Calculated properties

Calculations on wurtzite GaN (P63mc) (ε_biax = -0.75% in the (0001) plane) with PBE+D3(BJ) yield an orientationally averaged electronic relative permittivity εr,∞ of 5.916 and a long-wavelength index of refraction (isotropic average) of 2.432. When unstrained GaN (P63mc) is measured, the electronic permittivity is 5.47. When unstrained GaN (hexagonal, P63mc) is measured, the refractive index is 2.4. Calculations on GaAl2PAs2 (P3m1) (ε_biax = +2% in the (0001) plane) with PBEsol yield an E(ε) − E(0) of 8.840 meV atom⁻¹ and an average in-plane normal stress (+ tensile, − compressive) of 3.179 GPa. With SevenNet-l3i5+D3(BJ) (machine-learned potential), we obtain for Na2La2Sn3O10 (I4/mmm) a wavenumber of the lowest-lying optical phonon at the Brillouin zone centre (negative if imaginary) of -97.07 cm-1. With PBEsol, we obtain for SbTe3 (R3m) (external pressure of 4 GPa) a ΔV/V of -7.355 %.